formula  space group  system  measured  method  remark  result
gaseous Rh(hfac)(cod)⁻  -  doublet, anion of: (1,5-cyclooctadiene)(hexafluoroacetylacetonato)rhodium  -  ωB97X-D3(BJ)  -  distance from the rhodium centre to a ligand oxygen atom 2.031 Å; distance from the Rh centre to the nearest ligand C atom 2.078 Å; maximum centre-to-ligand Rh–C distance 2.095 Å; θ(O–Rh–O) 93 °; O-Rh-cod angle 133 degrees
Al5Mo  R-3c, no. 167  missing Al atom (VAl), Al 18e site  -  PBEsol + defect scattering theory  not checked against measurements; may not be converged with the cell's size  orientationally averaged specific residual resistivity (dilute limit) 11.3 μΩ cm per at.%
monolayer H-MoTe2 on a polar monolayer of α-In2Se3  -  2×2 on √3×√3 cells, rotated by 30°, the polar layer strained to fit, the polar layer's dipole towards H-MoTe2, which lies on its fourfold side  -  rev-vdW-DF2 with spin-orbit coupling  not checked against measurements  valence band offset (H-MoTe2's edge minus the polar layer's) 0.249 eV; valence band edge of H-MoTe2 relative to the vacuum below the polar layer -6.198 eV
Ir  Fm-3m, no. 225  (2 2 3) slab, unreconstructed (111) vicinal  Ir (phase not stated): work function 5.4 eV (zero-temperature intercept of linear fit in T)  RPBE on rescaled PBEsol geometries  not checked against measurements  work function 5.20 eV
zinc-blende AlP  -  substitutional Sn on the Al site (SnAl), dopant-favourable growth limit, (Δμ_Sn, Δμ_Al) = (0, -1.39) eV with respect to the elements  -  r²SCAN with HSE06 band edges  not checked against measurements  formation energy at the VBM for charge state +1 -1.20 eV; formation energy at the VBM for charge state -1 3.82 eV; formation energy with the Fermi level at midgap -0.06 eV
amorphous mixed oxide of indium, gallium and zinc in the atomic proportions 1:2:1  -  O atom (bonded to 3 Ga at 1.85 to 1.91 Å), pristine, quenched model 1  -  HSE06 on r²SCAN geometries  such values missed their lab check; a learned potential made the glass  ¹⁷O QCC (C_Q) 4.60 MHz
clean AlN(10-10)  -  band of the Al-N stretch of NH bonded to Al and N (mixed with the skeletal bend at NH2 bonded to Al and N; one mode per cell) at the reacting site after the step N2H4(g) → N2H3* + H* (at two bonded surface atoms (bare Al and bare N)), 1.2 nm² supercell  -  r²SCAN+rVV10  the product may have lower forms  mean length of the bonds involved in the stretch 1.884 Å; Cartesian harmonic force constant k coupling the two atoms along their bond 12.2 eV/Å²; weight of the assigned motion in the band 46 %
CH3F adsorbed on Al-terminated γ-TiAl(110)  -  -  -  detailed balance with unit sticking on rev-vdW-DF2  this method missed its lab check on binding energies  log10(k_des/s⁻¹) at 200 °C 12.2; log10(k_des/s⁻¹) at 300 °C 12.5; log10(k_des/s⁻¹) at 400 °C 12.7
W at the coincidence interface of Ru(0001) with bcc Ta(110)  -  one solute atom per 0.76 nm², matched at 6:5 surface cells, rotated by 19.5°, Ta strained by 0.2% and -1.8%  -  RPBE  the same calculation in r2SCAN missed its lab check; an idealized interface, with no sites tried inside the Ta; the conductor would break within itself first  ΔW_sep per solute atom (Rice-Wang), solute on the Ru fracture surface, negative for embrittlement -0.25 eV
(3-aminopropyl)triethoxysilane adsorbed on hydroxylated α-Al2O3(0001), with 15.3 bridging OH per nm²  -  intact molecule, surface coverage 0.73 nm^-2  -  r²SCAN+rVV10  -  E_def(surface) 0.10 eV; energy cost of distorting the adsorbate from its free geometry to its adsorbed geometry 0.14 eV; interaction energy of the deformed adsorbate and surface -1.65 eV; change in nonlocal dispersion energy on adsorption -0.69 eV
HfBr4/OH:4H-SiC(0001), with each top-layer Si bonded to a single OH  -  intact molecule, surface coverage 1.02 nm^-2  -  r²SCAN+rVV10  an idealized termination  E_def(surface) 1.30 eV; energy cost of distorting the adsorbate from its free geometry to its adsorbed geometry 3.31 eV; interaction energy of the deformed adsorbate and surface -5.52 eV; change in nonlocal dispersion energy on adsorption -0.66 eV; change in zero-point energy upon adsorption 0.02 eV; highest adsorbate harmonic frequency 218 cm-1
InGaZnO4 in a low-density amorphous state at 5.53 g/cm³  -  O atom (bonded to 2 In and 2 Zn; 2.71 Å from the defect) at interstitial H (charge -1; as H on metal; nearest metals Ga at 1.6 Å, In at 2.5 Å, In at 2.5 Å, Zn at 2.6 Å and Ga at 2.6 Å)  -  HSE06 on r²SCAN geometries  such values missed their lab check; a learned potential made the glass; usually not the lowest form at this charge  ¹⁷O QCC (C_Q) -1.75 MHz